Calculated properties

Q: What does GGA-PBEsol give for rhombohedral Be3MnAu3Hg [R3]?
A: The volume is 14.0 Å³/atom.

Q: What does PET-OMAD-S (machine-learned potential) give for trigonal Cs2RbSn3I9 [P-3m1]?
A: The volume is 45.9 Å³/atom.

Task: estimate the GGA-PBEsol result for LiMgAs [Pnma].
Answer: calculated smallest direct gap 1.259 eV

Q: What does GGA-PBE give for a sheet of HfMoSe4 (on the lattice of VMoSe4)?
A: The density of states within about 0.2 eV of the Fermi level is 0.529 states/eV per atom.

Task: estimate the PBE+D3(BJ) result for triclinic SnSeS [P1] (remark: doubtful).
Answer: mean electron effective mass 0.32 m_e

Q: What does GGA-PBE give for wurtzite MgTe (ε_biax = +1.6% in the (11-20) plane)?
A: The static dielectric constant is 8.1.
Experiment gives unstrained MgTe (β, wurtzite, P63mc) a static permittivity of 6.1.

Q: What does TPSS give for ilmenite-type CaSnO3 (remark: doubtful: it includes the strain energy of another functional's geometry)?
A: The formation energy is -2.39 eV/atom.

Task: estimate the SevenNet-l3i5 (machine-learned potential) result for tetragonal ordered HgS0.5Se0.5 [P4/nmm].
Answer: volume 23.3 Å³/atom

Task: estimate the HSEsol result for orthorhombic ScSbO4 [Cmmm].
Answer: calculated smallest direct gap 2.987 eV

Task: estimate the revTPSS result for epsilon-Ag3Sn [Pmmn].
Answer: calculated band gap 0.00 eV
In experiments on it, the band gap is 0 eV (a metal, no gap).

Task: estimate the GGA-PBEsol result for trigonal Pb2GeSe3 [P3m1] (P3m1 atomic arrangement with 17% mixed pairs).
Answer: density 7.718 g/cm³, lattice constant a 4.170 Å and lattice constant c 20.69 Å

Task: estimate the r²SCAN result for Co4B3 [C2/c].
Answer: net magnetic moment 0.50 μB/atom

Q: What does HSE06@PBE give for tetragonal YAlO3 [I4/mcm] (external pressure of 16 GPa)?
A: The calculated smallest direct gap is 5.563 eV.

Task: estimate the PET-OMat-S (machine-learned potential) result for orthorhombic Zr3Ag3Cd2 [Pmm2] (remark: without LO-TO splitting).
Answer: highest zone-center phonon frequency 178 cm-1

Q: What does SevenNet-0 (machine-learned potential) give for rhombohedral HfZrCSe [R3m]?
A: The lowest optical phonon at the zone centre (negative if imaginary) is 108.0 cm⁻¹.

Q: What does GGA-PBE give for orthorhombic Fe2Pt3Ni3 [Cmmm] (external pressure of 20 GPa)?
A: The net magnetic moment is 1.18 μB/atom.

Q: What does rev-vdW-DF2 give for MoReTe4 [P-6m2]?
A: The density of states within about 0.2 eV of the Fermi level is 0.616 states/eV per atom, the spin polarisation near the Fermi level is 16.41 % and the largest spin moment on one atom is 0.374 μB.

Task: estimate the GGA-PBEsol result for Li2VSe2 [Fmm2].
Answer: density of states within about 0.2 eV of the Fermi level 0.532 states/eV per atom, spin polarisation near the Fermi level 90.60 % and largest spin moment on one atom 2.406 μB

Q: What does PBE+U give for trigonal Li14Mn2O9 [P-3]?
A: The largest spin moment on one atom is 4.460 μB.

Q: What does GGA-PBE give for orthorhombic Rh2Co4Ni [Imm2]?
A: The lattice constant a is 2.594 Å, the lattice constant b is 3.590 Å, the lattice constant c is 18.01 Å, the density is 9.908 g/cm³, the mean distance to the nearest neighbour is 2.467 Å and the shortest distance from Ni to its first shell of neighbours is 2.446 Å.

Task: estimate the GGA-PBEsol result for hexagonal CaCu5 [P6/mmm].
Answer: density 6.812 g/cm³, mean distance to the nearest neighbour 2.543 Å, lattice constant a 5.010 Å, lattice constant c 4.012 Å and mean distance from the Cu site to its first shell of neighbours 2.484 Å
Experimentally, CaCu5 (P6/mmm) has a = 5.09, c = 4.09 Å (CaCu5 type).

Task: estimate the GGA-PBE result for orthorhombic ordered In0.75Al0.25Sb0.5P0.5 [Amm2].
Answer: lowest optical phonon at the zone centre (negative if imaginary) 36.95 cm⁻¹

Q: What does GGA-PBEsol give for hexagonal HfZr5N6 [P-6m2] (+2.25% shear deformation between [0001] and [1-100])?
A: The mean distance to the nearest neighbour is 2.249 Å, the shortest distance from Zr to its first shell of neighbours is 2.248 Å and the longest distance from Zr to its first shell of neighbours is 2.307 Å.

Q: What does HSE06@PBE give for trigonal LaYO3 [P-3m1] (ε_biax = +0.8% in the (0001) plane)?
A: The calculated band gap is 5.64 eV.

Task: estimate the DFT-LDA result for Cd2ZnSe3 [P3m1].
Answer: elastic constant C33 103.2 GPa, elastic constant C44 16.85 GPa, Poisson's ratio (Hill average) 0.352, longitudinal speed of sound in a polycrystal 3.876 km/s, transverse speed of sound in a polycrystal 1.851 km/s and elastic Debye temperature 210.5 K

Task: estimate the GGA-PBE result for ilmenite (TiFeO3).
Answer: density of states within about 0.2 eV of the Fermi level 0.428 states/eV per atom, spin polarisation near the Fermi level -100 %, largest spin moment on one atom 3.397 μB and energy relative to the Cmcm structure -140.6 meV/atom
In experiments on it, the ordered moment is 4 μB (for Fe, approximate, neutron diffraction).

Q: What does GGA-PBE give for trigonal CrMoN2 [P-3m1] (remark: doubtful)?
A: The density of states within about 0.2 eV of the Fermi level is 0.689 states/eV per atom and the mean Fermi velocity is 4.320 10⁵ m/s.

Task: estimate the r²SCAN result for In4AsSb3 [Cmmm].
Answer: density of states within about 0.2 eV of the Fermi level 0.521 states/eV per atom

Q: What does GGA-PBEsol give for monoclinic In4Al2As3Sb3 [C2]?
A: The volume is 29.1 Å³/atom.

Task: estimate the GGA-PBEsol result for monoclinic ordered Si0.375Ge0.625 [Cm] (ε_biax = +0.5% in the (001) plane).
Answer: volume 21.9 Å³/atom

Task: estimate the rSCAN result for monoclinic HfWN [Cm].
Answer: density of states within about 0.2 eV of the Fermi level 0.310 states/eV per atom

Task: estimate the r²SCAN result for tetragonal ordered NaAgSe0.25S0.25Te0.5 [I4mm] (ε_biax = +3.6% in the (001) plane).
Answer: volume 24.0 Å³/atom